First-principles data

baddeleyite-type hafnium dioxide, Ti_Hf, charge -1, spin 1/2, about C1 symmetry, nucleus: Hf with 7 O at 2.05 to 2.26 Å, 3.4 Å from the atom with the most spin; DFT-HSE06 (remark: hardly checked against measurements for such a metal; the isotropic part lacks core polarization); ¹⁷⁷Hf A-tensor eigenvalue of smallest magnitude 7.35 MHz; ¹⁷⁷Hf HFC principal value Aii (second largest in magnitude) 7.70 MHz; ¹⁷⁷Hf HFC principal value Aii (greatest in magnitude) 8.09 MHz